Calculated properties

* ordered Sn₀.₅Ge₀.₅Te, nanosheet: GLLB-SC electron band mass 0.13 m_0
* Lu₄Ag₂LiCuS₈ [#8]: PBEsol+D3(BJ) (remark: doubtful) electron band mass 0.88 m_0
* WMoTeSe3 [P1]: optB88-vdW (remark: doubtful) electron band mass 0.59 m_0
* In3AlO6 [Cm]: PBE electron band mass 0.19 m_0
* ordered WSe₁.₅Te₀.₅ [#156], ε_biax = +2% in the (0001) plane: PBE+D3(BJ) electron band mass 0.47 m_0
* Sn2SiGeO8 [Cmmm], at 2 GPa: PBEsol electron band mass 0.23 m_0
* GaScO₃ (gallium scandium oxide) [#161]: PBE electron band mass 0.48 m_0
* ordered Sn₀.₅Ge₀.₅C [#8], +1% biaxial strain in (001), no Poisson relaxation: r2SCAN electron band mass 0.18 m_0
* potassium monofluorophosphate [#62], uniaxial strain ∥ [100]: -1.2%: PBEsol electron band mass 0.52 m_0
* ordered AlSe₀.₇₅S₀.₂₅ [#156]: r2SCAN+D3(BJ) electron band mass 0.49 m_0
* ordered Hf₀.₇₅Zr₀.₂₅O₂ [#25], ε_biax = -0.8% in the (100) plane: PBEsol electron band mass 0.80 m_0
* spinel cadmium gallate [#227]: PBE+D3(BJ) electron band mass 0.18 m_0
* Pb5STe4 [I4/mmm], +1.12% shear strain between [001] and [100]: PBE (remark: doubtful) electron band mass 0.18 m_0
* GeSi9 [R3m]: PBE electron band mass 0.26 m_0
* β-Cu2HgI4 [I-42m], -2.4% uniaxial strain along [110]: GFN1-xTB (tight binding) electron band mass 0.21 m_0
* Sr2ZrPbO6 [P4/mmm]: AM05 electron band mass 0.19 m_0
* InGaAlP3 [P3m1]: PBE+D3 electron band mass 0.13 m_0
* lithium sulfide [#224]: r2SCAN electron band mass 0.43 m_0
* WGePbO₆ [#3], under 0.5 GPa: PBE electron band mass 1.64 m_0
* In8Te2Se3S3 [Cm]: LDA (remark: doubtful: the gap is so narrow that the bands may be inverted) electron band mass 0.07 m_0
* tetragonal perovskite calcium manganite: r2SCAN (remark: doubtful) electron band mass 0.37 m_0
* CdSnGe₂O₇ [#5]: r2SCAN electron band mass 0.27 m_0
* In2AlN3 [P3m1]: PBEsol electron band mass 0.06 m_0
* ordered W₀.₅Mo₀.₅O₃ [#4], ε_biax = -1% in the (001) plane: PBEsol electron band mass 0.45 m_0
* Mg3Al2O6 [R3m], +1.6% biaxial strain in the (0001) plane: PBEsol electron band mass 0.33 m_0
* BiVC₂ (bismuth vanadium carbide) [#186]: r2SCAN+D3(BJ) (remark: doubtful: the gap is so narrow that the bands may be inverted) electron band mass 0.75 m_0
* bismuth telluride [#166]: PBE+D3(BJ) (remark: doubtful: the gap is so narrow that the bands may be inverted) electron band mass 0.08 m_0; vs experiment: electron mass 0.58 m_e (tetradymite, density-of-states)
* ZnSn₃O₄ (zinc tin oxide) [#107], uniaxial strain ∥ [001]: -2%: PBE+U+D3(BJ)-ATM electron band mass 0.33 m_0
* Zn₃SeTe₂ [#156]: r2SCAN+rVV10 electron band mass 0.13 m_0
* Y₄O₄SeTe [#12]: LAK electron band mass 2.40 m_0
* Pb₄P₂S₅Te₂ [#166]: r2SCAN+rVV10 (remark: doubtful: the gap is so narrow that the bands may be inverted) electron band mass 0.21 m_0
* lead metaantimonate [#146]: r2SCAN+rVV10 electron band mass 1.82 m_0